{"formula": "BaAg2BiP", "sg": "P4/nmm", "case": "(001) surface, ending in half a plane of Bi over Ag", "xc": "r2SCAN+rVV10", "work function Φ [eV]": 3.99}
{"formula": "CdGaSbSe", "sg": "R3m, #160", "case": "(01-18) surface, top layer CdGaSb, then Se and, on the other side, top layer Se, then CdGaSb", "xc": "r2SCAN+rVV10", "mean E_surf [J/m2]": 0.56, "mean direction-averaged surface stress (tensile positive) [N/m]": 0.4}
{"formula": "Pu3Co", "sg": "Cmcm, #63", "case": "(0 2 1) surface, top layer Pu, then PuCo", "xc": "r2SCAN", "m_loc of the uppermost Pu sites [μB]": 5.51, "m_loc of the uppermost Co sites [μB]": 1.01}
{"formula": "Sr2Si2Se5", "sg": "P2_1/c, #14", "case": "selenium vacancy defect, 4e (0.09, 0.08, 0.94)", "xc": "r2SCAN+rVV10 with HSE06 band edges", "remark": "further charges may be stable", "emission bandwidth at room temperature for electron capture by a center of charge +2 [eV]": 0.52}